Simulation summary

With DFT-r2SCAN, we obtain for cubic AgZr3 [Pm-3n] a calculated band gap Eg of 0.00 eV.